Calculated properties

A (100) surface slab of YNiSiN (about 7 Å thick (on the ordered crystal's own axes), with Co for the outermost Ni) was studied in DFT-LDA, where its DOS near E$_F$ (about ±0.2 eV) equals 0.442 states/eV per atom.
Within vdW-DF-C09, a (100) film of NbW8 (about 10 Å thick) is found to have a DOS near E$_F$ (about ±0.2 eV) of 0.727 states/eV per atom.
Within DFT-LDA, a MgAg$_8$In$_2$(001) slab in C2/m, #12 (12.6 Å film) (remark: doubtful) is found to have a DOS near E$_F$ (about ±0.2 eV) of 0.318 states/eV per atom.
Within OFR2, Ca$_2$Ag in I4/mcm, #140 is found to have a DOS near E$_F$ (about ±0.2 eV) of 0.747 states/eV per atom.
Within hybrid DFT (HSE06), a ZrPd$_5$Zn$_4$(101) slab in P4/mmm, #123 (11.8 Å film) (remark: doubtful) is found to have a DOS near E$_F$ (about ±0.2 eV) of 0.332 states/eV per atom.
a Fe$_7$Co$_2$(0001) slab in P-3m1, #164 (21.8 Å film) was studied in DFT (r2SCAN), where its DOS near E$_F$ (about ±0.2 eV) equals 0.472 states/eV per atom, its spin polarization P close to the Fermi level equals -39.55 % and its max. atomic spin moment m$_s$ equals 3.063 Bohr magnetons.
An ultrathin sheet of TaPt$_2$S$_3$Se$_3$ in Cm, #8 (2 layers) was studied in HSE06+D3(BJ), where its DOS near E$_F$ (about ±0.2 eV) equals 0.324 states/eV per atom.
Within hybrid DFT (HSE06), a Ni$_2$In$_2$Bi(11-20) slab in P3m1, #156 (4.4 Å film) (remark: doubtful) is found to have a DOS near E$_F$ (about ±0.2 eV) of 0.377 states/eV per atom.
Within DFT (r2SCAN), a PdTe(11-20) slab in R3m, #160 (16.6 Å film) is found to have a DOS near E$_F$ (about ±0.2 eV) of 0.354 states/eV per atom.
Within DFT-LDA, a Fe$_2$Co$_2$Ge(0001) slab in R-3m, #166 (4.1 Å film) is found to have a DOS near E$_F$ (about ±0.2 eV) of 0.852 states/eV per atom, a spin polarization P close to the Fermi level of -12.57 % and a max. atomic spin moment m$_s$ of 2.846 Bohr magnetons.
BaPd$_2$Al in Pmmn, #59 was studied in DFT (PBEsol), where its DOS near E$_F$ (about ±0.2 eV) equals 0.385 states/eV per atom.
a Ti$_2$Pd$_2$In(100) slab in P4/mbm, #127 (14.7 Å film) was studied in DFT (r2SCAN), where its DOS near E$_F$ (about ±0.2 eV) equals 0.913 states/eV per atom.
Within DFT (r2SCAN), a SmTiGe(100) slab in I4/mmm, #139 (4.0 Å film) (remark: doubtful: the cell isn't fully relaxed) is found to have a DOS near E$_F$ (about ±0.2 eV) of 1.348 states/eV per atom, a spin polarization P close to the Fermi level of 76.28 % and a max. atomic spin moment m$_s$ of 5.731 Bohr magnetons.
a TiVInC(11-20) slab in P6$_3$mc, #186 (4.6 Å film) was studied in r2SCAN+rVV10, where its DOS near E$_F$ (about ±0.2 eV) equals 0.450 states/eV per atom.
MgLaRu in P-62m, #189 was studied in DFT (r2SCAN), where its DOS near E$_F$ (about ±0.2 eV) equals 0.624 states/eV per atom.
The (11-20) surface of SrCu in R-3m (6.4 Å film) was studied in hybrid DFT (HSE06), where its DOS near E$_F$ (about ±0.2 eV) equals 0.540 states/eV per atom.
Within r2SCAN+SOC, a PdAu$_2$Sn$_2$Sb$_2$(010) slab in C2/m, #12 (10.6 Å film) is found to have a DOS near E$_F$ (about ±0.2 eV) of 0.425 states/eV per atom.
Within r2SCAN+rVV10, a V$_2$ZnN(10-10) slab in P6$_3$/mmc, #194 (7.4 Å film) is found to have a DOS near E$_F$ (about ±0.2 eV) of 0.751 states/eV per atom.
a Mn$_2$Co$_3$Al(010) slab in Cmmm, #65 (5.9 Å film) was studied in hybrid DFT (HSE06), where its DOS near E$_F$ (about ±0.2 eV) equals 0.261 states/eV per atom, its spin polarization P close to the Fermi level equals 17.94 % and its max. atomic spin moment m$_s$ equals 3.882 Bohr magnetons.
a MnP-type VS(110) slab (6.9 Å film) was studied in DFT (PBEsol), where its DOS near E$_F$ (about ±0.2 eV) equals 1.036 states/eV per atom.
CaPtGe in P-62m, #189 was studied in rev-vdW-DF2, where its DOS near E$_F$ (about ±0.2 eV) equals 0.430 states/eV per atom.
a Co$_2$Pd$_3$Ni(11-20) slab in P3m1, #156 (5.3 Å film) was studied in hybrid DFT (HSE06), where its DOS near E$_F$ (about ±0.2 eV) equals 0.247 states/eV per atom, its spin polarization P close to the Fermi level equals 7.12 % and its max. atomic spin moment m$_s$ equals 2.259 Bohr magnetons.
ordered Ba$_{0.75}$Ca$_{0.25}$ in P-6m2, #187 was studied in DFT (r2SCAN), where its DOS near E$_F$ (about ±0.2 eV) equals 1.477 states/eV per atom and its mean Fermi velocity ⟨v$_F$⟩ equals 2.088 10⁵ m/s.
a Ti$_3$MoCo$_2$Si$_3$(010) slab in Amm2, #38 (5.4 Å film) was studied in optPBE-vdW, where its DOS near E$_F$ (about ±0.2 eV) equals 0.924 states/eV per atom, its spin polarization P close to the Fermi level equals -21.51 % and its max. atomic spin moment m$_s$ equals 0.626 Bohr magnetons.
Within DFT-LDA, the (11-20) surface of Ti3VAl2N2 in P3m1 (7.3 Å film) is found to have a DOS near E$_F$ (about ±0.2 eV) of 0.654 states/eV per atom.
Within r2SCAN+D3(BJ), an ultrathin sheet of NbS$_2$ in R-3m, #166 (4 layers) is found to have a DOS near E$_F$ (about ±0.2 eV) of 0.608 states/eV per atom.
Within DFT (PBEsol), the (10-10) surface of Ca3PdIn3Ge2 in P-62m (18.9 Å film) (remark: doubtful) is found to have a DOS near E$_F$ (about ±0.2 eV) of 0.443 states/eV per atom.
Within HSE03, MgLaIrSi2 in I-4m2 is found to have a DOS near E$_F$ (about ±0.2 eV) of 0.340 states/eV per atom.
a RhCo$_3$(0001) slab in P6$_3$/mmc, #194 (4.1 Å film) was studied in HSE03 (remark: doubtful: the cells may be in different spin or electronic states, so their differences needn't come from the stated change), where its DOS near E$_F$ (about ±0.2 eV) equals 0.521 states/eV per atom, its spin polarization P close to the Fermi level equals -43.32 % and its max. atomic spin moment m$_s$ equals 2.227 Bohr magnetons.
Within hybrid DFT (HSE06), the (001) surface of CuPtSb in Cmce (12.9 Å film) is found to have a DOS near E$_F$ (about ±0.2 eV) of 0.411 states/eV per atom.
an Y$_4$ScAs$_5$(001) slab in I4/m, #87 (8.5 Å film) was studied in DFT (PBEsol), where its DOS near E$_F$ (about ±0.2 eV) equals 0.109 states/eV per atom.
a W$_2$MoGe$_2$Si$_4$(110) slab in I4mm, #107 (9.1 Å film) was studied in rMS-RPBEl, where its DOS near E$_F$ (about ±0.2 eV) equals 0.533 states/eV per atom.